Calculated properties

Ba2Cu2Al in Immm | DFT-r2SCAN | bare Drude plasma energy: 3.33 eV | minimum unscreened ħω_p over polarizations: 2.53 eV | ħω of the lowest plasmon: 8.78 eV | −ε′/ε″ (633 nm): 0.33 | solar energy absorption of an opaque layer: 43 % | visible light transmittance of a 10 nm film: 36 %
tetragonal Ba₅Ho₈Mn₄O₂₁ in I4/m | r2SCAN+U | bulk elastic modulus: 128 GPa
monoclinic Sc₆C₂O₃N in C2/m | DFT-r2SCAN | C44: 130 GPa | C55: 129 GPa | C66: 144 GPa | C15: 9.2 GPa | C25: -9.7 GPa | C35: 0.0 GPa
GdAuAs2 in Pnma | DFT-r2SCAN | distance between nearest arsenic atoms: 2.57 angstrom | closest Au–As contact distance: 2.72 angstrom | closest Gd–As contact distance: 2.94 angstrom